## CrLi2MnO5Sc (Cc)
r2SCAN results
max. atomic moment: 3.72 μ_B
magnetisation μ0M: 0.35 T
energy of the lowest non-ferromagnetic order relative to the ferromagnetic state: -173 meV per magnetic atom

## Co3N4Ti2Y (C2/m)
r2SCAN results
remark: the magnetic order is undecided
max. atomic moment: 2.11 μ_B
magnetisation μ0M: 0.50 T
abs(P(EF)): 39 %
energy of the lowest non-ferromagnetic order relative to the ferromagnetic state: -7 meV per magnetic atom

## V3Cr5Ag2 (P4/mmm)
r2SCAN results
max. atomic moment: 3.23 μ_B
magnetisation μ0M: 0.26 T
abs(P(EF)): 53 %

## CuMgMnPtSe4 (P3m1)
r2SCAN+rVV10 results
max. atomic moment: 4.38 μ_B
abs(P(EF)): 5 %
energy of the lowest non-ferromagnetic order relative to the ferromagnetic state: -169 meV per magnetic atom